Simulation summary

According to DFT-r2SCAN, Mg3Pt4Si2 (C2/m, #12) has an electrons per atom (filled shells, Pt 5d) of 9.2, a band centre from the Fermi level (filled shells, Pt 5d) of -3.76 eV, an electrons per atom (filled shells, Si 3p) of 3.1 and a band centre from the Fermi level (filled shells, Si 3p) of -4.41 eV.

According to DFT-r2SCAN, CaY2Si6 (P6/mmm, #191) has a states at the Fermi level of 0.49 per eV per atom.

At the DFT-r2SCAN level, L12 MgAg3 shows a field gradient Vzz (Mg) of 0.00 ×10²¹ V/m², a field gradient Vzz (Ag) of -3.15 ×10²¹ V/m² and a field gradient's asymmetry (Ag) of 0.00.

At the DFT-r2SCAN level, TiNb6Mo2 (C2/m) shows a unscreened plasma energy of free electrons of 5.61 eV, a least unscreened plasma energy over polarisations of 4.83 eV, a lowest plasmon of 10.81 eV, a plasmonic quality −ε1/ε2 at 633 nm of 0.17, a sunlight absorbed by an opaque piece of 32 % and a daylight through a 10 nm film of 18 %.

According to DFT-r2SCAN, FeNi2PtN (P4/mmm, #123) has a field gradient Vzz (Fe) of -5.15 ×10²¹ V/m², a field gradient's asymmetry (Fe) of 0.00, a field gradient Vzz (Ni) of -0.74 ×10²¹ V/m², a field gradient's asymmetry (Ni) of 0.57, a quadrupole coupling size (Ni) of 2.90 MHz and a highest NQR line (Ni) of 1.53 MHz.

At the DFT-r2SCAN level, HfAu2Zn (Fm-3m, #225) shows an absorption of a small sphere in water (400 to 700 nm) of 20 μm²/μm³ and an absorption of a small sphere in water (700 to 1350 nm) of 5.6 μm²/μm³.

According to DFT-r2SCAN, Hf2PdPt3 (Pmc2_1, #26) has a plasma frequency of 2.01 eV, a rms Fermi velocity of 2.86 ×10⁵ m/s, a resistivity times mean free path of 42.4 ×10⁻¹⁶ Ω m², a lowest plasma frequency of 1.92 eV, a highest plasma frequency of 2.12 eV and a resistivity times mean free path along best axis of 39.0 ×10⁻¹⁶ Ω m².

At the r²SCAN+rVV10 level, Rb3YBi2S6 (C2/m, #12) shows an electrons per atom (filled shells, Rb 4p) of 6.0, a band centre from the valence band top (filled shells, Rb 4p) of -10.43 eV, an electrons per atom (filled shells, Y 4d) of 1.7, an electrons per atom (filled shells, Bi 6s) of 2.0, a band centre from the valence band top (filled shells, Bi 6s) of -9.50 eV and an electrons per atom (filled shells, Bi 6p) of 2.1.

At the r²SCAN+rVV10 level, BiCrSe3 (P2_1/m, #11) shows a mean Bader charge (Bi) of 1.06 e, a mean Bader charge (Cr) of 1.25 e and a mean Bader charge (Se) of -0.77 e.

At the DFT-r2SCAN level, Pt3Ag3Au (P63/m) shows an absorption of a small sphere in water (400 to 700 nm) of 18 μm²/μm³ and an absorption of a small sphere in water (700 to 1350 nm) of 3.9 μm²/μm³.

At the r²SCAN+rVV10 shifted to the HSE06 gap level, Ca3GdSb3 (Cc, #9) shows a refractive index at long wavelengths of 3.48, an electronic permittivity of 12.1, a refractive index at 589 nm of 4.08, a birefringence at long wavelengths of 0.078, a birefringence at 589 nm of 0.340 and an onset of direct absorption at 1 per μm of 1.25 eV.

At the r²SCAN shifted to the HSE06 gap level, KAgF3 (Pnma) shows a refractive index at 589 nm (along a) of 2.55, a refractive index at 589 nm (along b) of 3.26 and a refractive index at 589 nm (along c) of 2.45.